DFT results

monoclinic Zr3Si3N8 (C2, no. 5), under 4 GPa | HSE06@PBE | theoretical band gap: 2.81 eV
tetragonal TaAs (I4_1md, no. 109), using the MoAs cell parameters | DFT (PBEsol) | theoretical band gap: 0.00 eV
trigonal ordered Mg0.25Cd0.75S0.5Se0.5 (P3m1, no. 156), using the MgZn3S2Se2 cell parameters | DFT-LDA | theoretical band gap: 1.25 eV
VNbO4 (Cmmm), -4.5% uniaxial strain along [100] | r2SCAN meta-GGA | theoretical band gap: 0.00 eV